1. CaPtGeO6 in P-31c: r²SCAN unsigned quadrupole coupling constant (QCC) of Ge 12.7 MHz, highest ν_NQR(Ge) 2.11 MHz, EFG Vzz (O) 8.53 ×10²¹ V/m², EFG asymmetry (O) 0.41, unsigned quadrupole coupling constant (QCC) of O 5.28 MHz, highest ν_NQR(O) 1.54 MHz